According to WC, TaZrS₂Te₂ (P3m1, #156) (-1.2% uniaxial strain along [1-100]) has a density of states within about 0.2 eV of the Fermi energy of 0.592 states/eV per atom.

According to PBEsol+SOC, Fe₄MnV₅ (P4/mmm, #123) (-1.5% biaxial strain in the (001) plane) has a density of states within about 0.2 eV of the Fermi energy of 1.160 states/eV per atom, a largest local magnetic moment (spin contribution) of 0.896 Bohr magnetons and a largest absolute orbital contribution to an atom's magnetic moment of 0.014 Bohr magnetons.